{"formula": "ZrPdAgZn", "sg": "F-43m", "xc": "DFT-r2SCAN", "mean atomic volume [Å^3/atom]": 17.0}